reduced-density amorphous InGaZnO4 (ρ = 5.24 g cm⁻³), Ga atom (bonded to 4 O; 3.77 Å from the defect) at an O vacancy holding one H (charge -1; as H on metal; the missing O was bonded to 2 Ga and 1 Zn; nearest metals Ga at 1.4 Å, Ga at 1.4 Å, Zn at 1.9 Å, Ga at 3.8 Å and In at 3.8 Å) by DFT-r2SCAN (remark: not checked against measurements; a learned potential made the glass; metals trap two of the electrons, and in HSE06 such forms are almost never as stable as charge +1; without the cell's charged background, about 0.2 eV higher per unit of positive charge; with the core hole its sign may differ) => initial-state Ga 1s binding-energy shift (relative to its element's mean in the defect-free film) -0.19 eV, initial-state Ga 1s binding-energy shift (relative to the same atom without the defect) -0.12 eV
(0001) face of low quartz (SiO2), initially adsorbate-free and closed by Si–O–Si linkages, with HF adsorbed to an areal density of 2.8 nm⁻², lateral cell area of 1.44 nm² by r2SCAN+rVV10 (remark: a rebuilt layer, which a real surface needn't reach; from a provisional projection) => mean ICOHP of the intact back bonds to Si before the modification (surface O bonded to 1 H of the added atoms) -8.95 eV, mean ICOHP of the intact back bonds to Si after the modification (surface O bonded to 1 H of the added atoms) -9.50 eV
diamond cubic elemental silicon, scandium interstitial, charge 0, spin 3/2, about Td symmetry, nucleus: Sc with 10 Si at 2.50 to 2.79 Å, part of the defect and with the most spin by DFT-HSE06 (remark: the ground state is unsure; sensitive to the k-mesh) => net spin on the atom (in its Voronoi cell) 0.670 electrons, net s spin on the atom (in its PAW sphere) 0.009 electrons, net p spin on the atom (in its PAW sphere) 0.013 electrons, net d spin on the atom (in its PAW sphere) 0.564 electrons
step BH3* + Br* → BH2* + HBr* on Mo(110) with a preadsorbed Br coverage of 6.2 nm⁻², simulation cell of 1.12 nm² in the surface plane by optB88-vdW//rev-vdW-DF2 (remark: the same calculation in rev-vdW-DF2 missed its lab check on clean surfaces' barriers; the barrier may be too high, as the path starts above the reactants' lowest state) => activation barrier from the separately adsorbed reactants 2.74 eV, reverse activation barrier from the separately adsorbed products 0.81 eV
bare Ru(0001), reaction CCTBA → C12H9Co2O6* + H* (by C-H scission; CCTBA = dicobalt hexacarbonyl tert-butylacetylene), 1.01 nm² cell by r2SCAN+rVV10 => Bader charge of the reacting C atom at the transition state -0.46 e, Bader charge of the reacting H atom at the transition state -0.05 e
amorphous HfO2 with 6.7 OH per nm², reaction [CH3O3S]* + Hf(NMe2)4 → NMe2* + [CH3O3S]Hf(NMe2)3* (Hf(NMe2)4 = tetrakis(dimethylamido)hafnium) at a full inhibitor layer of methanesulfonic acid (bound by MeSO3H + OH* → CH3SO3* + H2O; 4.2 per nm²), less one molecule per cell,, 1.19 nm² cell, gas at 10 Pa by transition-state theory on rev-vdW-DF2//r2SCAN+rVV10 (remark: not checked against measurements; from a constrained structure, not a true saddle; one patch of a glass that a learned potential made; the reference layer relaxed to a lower form; with estimated vibrations) => log10 of the rate constant of the reaction from the adsorbed state in s⁻¹ (250 °C) -0.9